First-principles data

PW6B95-D3(BJ)//ωB97X-D3(BJ) predicts that gaseous Ni(acac)2 (acac: acetylacetonate) (remark: a ground state's spin is unsure) has a singlet–triplet gap (ES − ET) of -3.7 kJ mol⁻¹.
r2SCAN-D4//ωB97X-D3(BJ) predicts that gaseous Mo(CH3O)Cl3 (remark: the singlet is spin-contaminated, so the true gap may be twice this) has a singlet–triplet gap (ES − ET) of 40.4 kJ mol⁻¹.
PBE0-D3(BJ)//ωB97X-D3(BJ) predicts that gaseous RhOCl(CO) (remark: the singlet is spin-contaminated, so the true gap may be twice this) has a singlet–triplet gap (ES − ET) of 25.7 kJ mol⁻¹.
PW6B95-D3(BJ)//ωB97X-D3(BJ) predicts that gaseous CuH(CH3)Cl (remark: the singlet is spin-contaminated, so the true gap may be twice this; a species has a lower, rearranged form) has a singlet–triplet gap (ES − ET) of 12.0 kJ mol⁻¹.
PW6B95-D3(BJ)//ωB97X-D3(BJ) predicts that gaseous NiHCl (remark: the singlet is spin-contaminated, so the true gap may be twice this) has a singlet–triplet gap (ES − ET) of 40.1 kJ mol⁻¹.
PW6B95-D3(BJ)//ωB97X-D3(BJ) predicts that gaseous Mo(HCOO)(OH)Cl2 (remark: the singlet is spin-contaminated, so the true gap may be twice this) has a singlet–triplet gap (ES − ET) of 33.6 kJ mol⁻¹.
r2SCAN-D4//ωB97X-D3(BJ) predicts that gaseous MoCl4 (remark: the singlet is spin-contaminated, so the true gap may be twice this) has a singlet–triplet gap (ES − ET) of 42.2 kJ mol⁻¹.
PBE0-D3(BJ)//ωB97X-D3(BJ) gives gaseous W(CH3O)(OH)Cl2 (remark: strong spin-orbit coupling is left out) a singlet–triplet gap (ES − ET) of 23.2 kJ mol⁻¹.
r2SCAN-D4//ωB97X-D3(BJ) gives gaseous WBr4 (remark: the singlet is spin-contaminated, so the true gap may be twice this; strong spin-orbit coupling is left out) a singlet–triplet gap (ES − ET) of 38.9 kJ mol⁻¹.
r2SCAN-D4//ωB97X-D3(BJ) predicts that gaseous Co(CH3)(CO)2 (remark: the singlet is spin-contaminated, so the true gap may be twice this) has a singlet–triplet gap (ES − ET) of 18.9 kJ mol⁻¹.
PBE0-D3(BJ) predicts that gaseous Ru(hfac)2 (hfac: hexafluoroacetylacetonato) has a singlet energy relative to the triplet of 57.4 kJ mol⁻¹.
PBE0-D3(BJ)//ωB97X-D3(BJ) predicts that gaseous WH2(SiH3)Cp (remark: a ground state's spin is unsure; strong spin-orbit coupling is left out) has a singlet–triplet gap (ES − ET) of 9.3 kJ mol⁻¹.
PW6B95-D3(BJ)//ωB97X-D3(BJ) gives gaseous MoHBr3 (remark: the singlet is spin-contaminated, so the true gap may be twice this) a singlet–triplet gap (ES − ET) of 34.5 kJ mol⁻¹.
PBE0-D3(BJ) gives gaseous Ru(tfac)2 (tfac: trifluoroacetylacetonato) a singlet energy relative to the triplet of 61.4 kJ mol⁻¹.
PW6B95-D3(BJ)//ωB97X-D3(BJ) predicts that gaseous Rh(SiH3)Cl2 has a singlet–triplet gap (ES − ET) of 16.1 kJ mol⁻¹.
r2SCAN-D4//ωB97X-D3(BJ) predicts that gaseous Mo(HCOO)(OH)I2 (remark: the singlet is spin-contaminated, so the true gap may be twice this) has a singlet–triplet gap (ES − ET) of 40.6 kJ mol⁻¹.